Simulation summary

With r²SCAN+rVV10, we obtain for the etch step *Zn + *SH + HBr(g) → *Zn-Br + H2S(g) (HBr turning SH into H2S) on zinc-blende ZnS(110), with one H2S for each top Zn, a third of them split into SH and H (surface unit cell of 1.22 nm²) (remark: the reference surface relaxed to a lower form) a Zn-Br distance in the product between the atoms that were meant to bond of 4.55 Å.